Computed values

An O atom (bonded to 2 Ga and 1 Zn; 2.70 Å from the defect) at interstitial H (charge -1; as H on metal; nearest metals In at 1.7 Å, Zn at 2.8 Å, Ga at 3.6 Å and Ga at 3.8 Å) in low-density non-crystalline InGaZnO4 (mass density 4.75 g/cm³) was studied in HSE06 on r²SCAN geometries (remark: such values missed their lab check; a learned potential made the glass; usually not the lowest form at this charge), where its C_Q (e²qQ/h) of ¹⁷O equals 6.07 MHz.